First-principles data

Calculations on the Sc$_3$RuPt$_2$(1 1 0) surface (P4/mmm) (4.6-Å-thick slab) with r2SCAN (remark: doubtful) yield an average DOS within approximately ±0.2 eV of the Fermi level of 0.628 states/eV per atom.
With HSE06, we obtain for the (001) surface of Ti6C2O (P42/mnm) (4.6 Å film) an average DOS within approximately ±0.2 eV of the Fermi level of 0.738 states/eV per atom.
With r2SCAN, we obtain for a film, in (100) orientation, of MnAl (approximately 8 Å thick, indexed in the ordered unit cell, with Sn on the outermost Al sites) an average DOS within approximately ±0.2 eV of the Fermi level of 0.594 states/eV per atom, a spin polarization around the Fermi energy of -34.26 % and a largest atomic spin magnetic moment of 3.681 μB.
With PBEsol, we obtain for the YTaGe(1 0 0) surface (P4/nmm) (10.0-Å-thick slab) an average DOS within approximately ±0.2 eV of the Fermi level of 0.985 states/eV per atom.
Calculations on SrCa$_2$Zn$_2$ (I4/mmm) with HSE06 yield an average DOS within approximately ±0.2 eV of the Fermi level of 0.754 states/eV per atom.
Calculations on a 2D form of Hf$_2$Zr$_3$Se$_4$Te$_6$ (Cm) (layer number N = 1) with r2SCAN+D3(BJ) yield an average DOS within approximately ±0.2 eV of the Fermi level of 0.157 states/eV per atom.
Calculations on the Cu$_4$Al(10$\bar{1}$1) surface (P$\bar{3}$m1) (9.0-Å-thick slab) with HSE06 yield an average DOS within approximately ±0.2 eV of the Fermi level of 0.269 states/eV per atom.
Calculations on the RuPtNi$_2$Al$_2$(1 1 0) surface (P4mm) (9.9-Å-thick slab) with optB86b-vdW yield an average DOS within approximately ±0.2 eV of the Fermi level of 0.882 states/eV per atom.